Computed values

We ran r²SCAN on half-Heusler PtSnTi (F-43m) and found that its bulk modulus K is 152 GPa.
We ran PBEsol on Mo₂N₂TiZr (Pm) and found that its bulk modulus K is 255 GPa.
We ran PET-MAD-S 1.6 (machine-learned potential) on Ag₂CuPSe₄ (I-4) and found that its bulk modulus K is 55 GPa.
When Pt₄S₇Te (R3m) is calculated with r²SCAN, the bulk modulus K is 58 GPa.
We ran PBEsol on CaMgAsBr (P4/nmm) and found that its bulk modulus K is 38 GPa.
We ran PBEsol on K2N3Br (P4/mbm) and found that its bulk modulus K is 20 GPa.
We ran LDA on InLuO₇Si₂ (C2) and found that its bulk modulus K is 163 GPa.
We ran PET-MAD-S 1.6 (machine-learned potential) on InGa5P6 (R3) and found that its bulk modulus K is 77 GPa.
When AlCaCu (P-62m) is calculated with PET-OMat-S (machine-learned potential), the bulk modulus K is 55 GPa.
We ran PBEsol on Ba₂CaPbS₄ (P2/m) and found that its bulk modulus K is 53 GPa.
We ran SevenNet-l3i5 (machine-learned potential) on MgS₂Sn (P3m1) and found that its bulk modulus K is 41 GPa.
We ran r²SCAN on EuInZn₃ (I4mm) and found that its bulk modulus K is 58 GPa.
We ran PET-OMat-S (machine-learned potential) on SrScZn2Ga2 (P-3m1) and found that its bulk modulus K is 51 GPa.
When ClFISc (R3m) is calculated with r²SCAN+D3(BJ), the bulk modulus K is 34 GPa.
When PbSn₂Te₄Zn (C2/m) is calculated with PET-MAD-S 1.6 (machine-learned potential), the bulk modulus K is 40 GPa.
We ran SevenNet-l3i5+D3(BJ) (machine-learned potential) on FI₂KSn (P2₁/m) (remark: doubtful: it relaxed to a cell whose proportions differ from the given one's by over 8%) and found that its bulk modulus K is 14 GPa.
When Cd₂HgSe₄Zn (Amm2) is calculated with Stillinger-Weber (force field), the bulk modulus K is 57 GPa.
We ran HSE06 on CdB2PbO6 (R-3) and found that its bulk modulus K is 133 GPa.
When AuLaO (P4/nmm) is calculated with vdW-DF, the bulk modulus K is 62 GPa.
When F₂SSr₂ (P-3m1) is calculated with PET-MAD-S 1.6+D3(BJ) (machine-learned potential), the bulk modulus K is 63 GPa.
We ran PBEsol on Al₄GaN₅ (Imm2) and found that its bulk modulus K is 198 GPa.
When AlGaSr₂ (R3m) is calculated with r²SCAN+D3(BJ), the bulk modulus K is 27 GPa.
When AuBeLiZr (F-43m) is calculated with PET-MAD-S 1.6 (machine-learned potential), the bulk modulus K is 114 GPa.
We ran PBEsol on CsTlLi2Sn2S4 (Cm) and found that its bulk modulus K is 16 GPa.